Simulation summary

| formula | symmetry | functional | remark | energy of mixing from TlSe and TlS in the I4/mcm structure [meV/atom] |
|---|---|---|---|---|
| Tl4Se3S | Fmm2 | optB86b-vdW | doubtful: it includes the strain energy of another functional's geometry | 3.191 |